First-principles data

We ran r²SCAN+D3(BJ) on ReMo2S4SeTe (Cm, monoclinic) and found that its calculated density is 6.752 g/cm³, its ⟨dNN⟩ is 2.432 Å, its lattice parameter a is 12.97 Å, its cell length b is 3.246 Å, its c-axis lattice parameter is 9.929 Å and its conventional-cell β is 123.0 °.
We ran DFT (r2SCAN) on Ga6SbAs5 (Cm, monoclinic) and found that its calculated density is 5.269 g/cm³, its ⟨dNN⟩ is 2.472 Å, its lattice parameter a is 7.043 Å, its cell length b is 12.20 Å, its c-axis lattice parameter is 7.106 Å and its conventional-cell β is 109.2 °.
When Pd2Te (P6_3/mmc, hexagonal) is calculated with DFT (r2SCAN), the calculated density is 9.651 g/cm³, the ⟨dNN⟩ is 2.696 Å, the lattice parameter a is 3.954 Å, the c-axis lattice parameter is 8.654 Å and the average of the 7 shortest interatomic distances from the Pd site is 2.726 Å.
We ran DFT-PBEsol on LiSc2O3H (Immm, orthorhombic) and found that its calculated density is 4.051 g/cm³, its ⟨dNN⟩ is 1.851 Å, its lattice parameter a is 3.129 Å, its cell length b is 3.422 Å, its c-axis lattice parameter is 11.17 Å and its average of the 9 shortest interatomic distances from the Sc site is 2.275 Å.
We ran DFT (r2SCAN) on Li2Be2PAs (P-6m2) and found that its calculated density is 2.579 g/cm³, its ⟨dNN⟩ is 2.361 Å, its lattice parameter a is 3.691 Å, its c-axis lattice parameter is 7.521 Å and its average of the 12 shortest interatomic distances from the Li site is 2.842 Å.
When WNiB (Cmcm, orthorhombic) is calculated with DFT (r2SCAN), the calculated density is 13.49 g/cm³, the ⟨dNN⟩ is 2.097 Å, the lattice parameter a is 3.164 Å, the cell length b is 12.95 Å, the c-axis lattice parameter is 3.045 Å and the average of the 11 shortest interatomic distances from the W site is 2.455 Å.
We ran DFT (r2SCAN) on MoNb (Fd-3m) and found that its calculated density is 9.425 g/cm³, its ⟨dNN⟩ is 2.785 Å, its lattice parameter a is 6.433 Å and its average of the 8 shortest interatomic distances from the Mo site is 2.785 Å.
We ran r²SCAN+D3(BJ) on InSiS3 (P-31m, trigonal) and found that its calculated density is 3.648 g/cm³, its ⟨dNN⟩ is 2.241 Å, its lattice parameter a is 6.205 Å, its c-axis lattice parameter is 6.529 Å and its mean nearest-neighbour (NN) separation for sulfur is 2.134 Å.
When AgAuSn (I4mm, tetragonal) is calculated with DFT (r2SCAN), the calculated density is 11.74 g/cm³, the ⟨dNN⟩ is 2.815 Å, the lattice parameter a is 3.750 Å, the c-axis lattice parameter is 8.521 Å and the shortest Au nearest-neighbor distance is 2.859 Å.
When TiAgAl (Immm, orthorhombic) is calculated with DFT (r2SCAN), the calculated density is 6.155 g/cm³, the ⟨dNN⟩ is 2.641 Å, the lattice parameter a is 4.447 Å, the cell length b is 5.642 Å, the c-axis lattice parameter is 7.859 Å and the average of the 11 shortest interatomic distances from the Ag site is 2.837 Å.
We ran DFT (r2SCAN) on Pt2ZnCu5 (I4/mmm, tetragonal) and found that its calculated density is 12.66 g/cm³, its ⟨dNN⟩ is 2.598 Å, its lattice parameter a is 5.196 Å, its c-axis lattice parameter is 7.514 Å and its average of the 12 shortest interatomic distances from the Zn site is 2.617 Å.
When Hg4SSeTe2 (P3m1) is calculated with DFT (r2SCAN), the calculated density is 7.684 g/cm³, the ⟨dNN⟩ is 2.700 Å, the lattice parameter a is 4.465 Å, the c-axis lattice parameter is 14.63 Å and the average of the 4 shortest interatomic distances from the Hg site is 2.741 Å.
When Ag2CuSnS4 (Fmm2) is calculated with DFT-PBEsol, the calculated density is 5.101 g/cm³, the ⟨dNN⟩ is 2.335 Å, the lattice parameter a is 7.652 Å, the cell length b is 7.655 Å, the c-axis lattice parameter is 11.70 Å and the average of the 4 shortest interatomic distances from the Cu site is 2.258 Å.
We ran DFT (r2SCAN) on MgScAlO4 (Imma) and found that its calculated density is 3.549 g/cm³, its ⟨dNN⟩ is 1.960 Å, its lattice parameter a is 5.860 Å, its cell length b is 6.065 Å, its c-axis lattice parameter is 8.437 Å and its average distance between Al and its 6 nearest neighbours is 1.952 Å.
When MoGeSi (C2/c) is calculated with DFT (r2SCAN), the calculated density is 7.651 g/cm³, the ⟨dNN⟩ is 2.571 Å, the lattice parameter a is 4.683 Å, the cell length b is 8.315 Å, the c-axis lattice parameter is 4.964 Å and the conventional-cell β is 118.0 °.
We ran DFT (r2SCAN) on BaCa2PAs (P4mm, tetragonal) and found that its calculated density is 2.952 g/cm³, its ⟨dNN⟩ is 2.867 Å, its lattice parameter a is 5.028 Å, its c-axis lattice parameter is 7.197 Å and its average of the 4 shortest interatomic distances from the As site is 3.052 Å.
When CdYAl (P6_3/mmc, hexagonal) is calculated with DFT (r2SCAN), the calculated density is 5.524 g/cm³, the ⟨dNN⟩ is 2.882 Å, the lattice parameter a is 4.672 Å, the c-axis lattice parameter is 7.260 Å and the average of the 3 shortest interatomic distances from the Cd site is 2.698 Å.
We ran DFT (r2SCAN) on ZrNbCr4 (F-43m, cubic) and found that its calculated density is 7.566 g/cm³, its ⟨dNN⟩ is 2.617 Å, its lattice parameter a is 7.008 Å and its average of the 16 shortest interatomic distances from the Zr site is 2.938 Å.
When rubidium hexafluorotantalate (Fm-3m, cubic) (+2% uniaxial strain along [001]) is calculated with DFT (r2SCAN), the calculated density is 2.953 g/cm³, the ⟨dNN⟩ is 2.020 Å, the shortest Ta nearest-neighbour distance is 1.907 Å, the maximum first-shell bond length around tantalum is 1.908 Å and the average transverse strain is -0.106 %.
When Y3AuZn2 (P4/mmm, tetragonal) is calculated with DFT (r2SCAN), the calculated density is 7.234 g/cm³, the ⟨dNN⟩ is 3.077 Å, the lattice parameter a is 3.575 Å, the c-axis lattice parameter is 10.68 Å and the average of the 8 shortest interatomic distances from the Au site is 3.095 Å.
We ran DFT (r2SCAN) on ZrNbC (P-62m) and found that its calculated density is 7.668 g/cm³, its ⟨dNN⟩ is 2.484 Å, its lattice parameter a is 6.531 Å, its c-axis lattice parameter is 3.450 Å and its average of the 12 shortest interatomic distances from the Nb site is 2.719 Å.
When KH2I (Pmmn) is calculated with DFT (r2SCAN), the calculated density is 2.149 g/cm³, the ⟨dNN⟩ is 2.124 Å, the lattice parameter a is 4.908 Å, the cell length b is 4.997 Å, the c-axis lattice parameter is 10.59 Å and the average of the 14 shortest interatomic distances from the K site is 4.090 Å.
When Sc3ZnN (Pm-3m, cubic) is calculated with DFT (r2SCAN), the calculated density is 4.214 g/cm³, the ⟨dNN⟩ is 2.375 Å, the lattice parameter a is 4.387 Å and the average of the 6 shortest interatomic distances from the N site is 2.194 Å.
When B1 aluminum nitride (-1% biaxial strain in the (110) plane) is calculated with DFT (r2SCAN), the calculated density is 4.221 g/cm³, the ⟨dNN⟩ is 1.997 Å, the shortest Al nearest-neighbour distance is 1.997 Å, the maximum first-shell bond length around aluminum is 2.010 Å and the relative change in the (110) interplanar spacing is 0.265 %. In the lab, unstrained AlN (wurtzite, P63mc) shows a density of 3.3 g/cm³ (298 K).